Calculated properties

| Crystal | Space group | Case | observed | Method | Result |
|---|---|---|---|---|---|
| KO3Br | R3m | (11-20) face, 15.1 Å film | - | DFT (PBE) | E_vac − E_CBM 2.3 eV |
| rock-salt cesium fluoride | Fm-3m | neutral vacant Cs site (Va_Cs), 32-atom cell, F-rich | - | DFT (PBEsol) | E_form 0.0 eV |
| GaAl2P3 | P3m1 | (11-20) face, 3.9 Å film | - | PET-MAD-S 1.6+D3(BJ) (machine-learned potential) | surface energy σ 0.9 J m-2 |
| Bi4Se3SI4 | Pm | - | - | PET-MAD-S 1.6 (machine-learned potential) | mean atomic volume 34 Å³/atom |
| molybdenum disulphide (MoS2) | - | sheet | - | DFT-LDA | ionisation energy 6.2 eV |
| Li9Bi2Sb | Immm | (001) face, 7.0 Å film | - | HSE06@PBE | ionisation energy 4.4 eV |
| Na3PSe4 | P-421c | - | - | DFT (PBE) | wavenumber of the lowest-lying optical phonon at the Brillouin zone centre (negative if imaginary) 20.38 cm-1 |
| InGaSe2 | Pmn21 | sheet, 2 layers | - | PBE+D3(BJ) | E_vac − E_CBM 4.4 eV |
| tetragonal hafnia | - | under +3% of biaxial strain in the (001) plane | unstrained HfO2 (phase not stated): band gap = 5.8 eV (approximate) | WC | theoretical maximum bandgap in the neighbourhood of the Fermi energy 3.986 eV; theoretical HOMO-LUMO gap 3.986 eV |
| TiMoCN | P3m1 | - | - | r2SCAN meta-GGA | lattice parameter a 2.926 Å; cell length c 11.03 Å |
| rock-salt lanthanum arsenide | Fm-3m | (001) face, 6.1 Å film | - | r2SCAN meta-GGA | E_vac − E_CBM 3.4 eV |
| MgZn3O4 | Amm2 | (010) surface, 7.9 Å film | - | DFT-LDA | ionisation energy 6.1 eV |
| diamond cubic Si | Fd-3m | (001) surface, 4.1 Å film, hydrogen-capped | - | DFT (PBE) | ionisation energy 5.7 eV |
| Ga3AlP2As2 | R3m | (11-20) face, 7.9 Å film | - | DFT-LDA | ionisation energy 5.3 eV |
| MgZnO2 | P3m1 | under +1.5% of biaxial strain in the (0001) plane | - | DFT-LDA | lattice parameter a 3.280 Å; cell length c 4.966 Å |
| TiSnS3Se | P3m1 | neutral Se-on-Sn antisite defect (Se_Sn), 24-atom cell | - | PBE+D3(BJ) | mean outward relaxation of the nearest neighbours around the defect -0.030 Å; maximum host-atom displacement Δr_max 0.037 Å |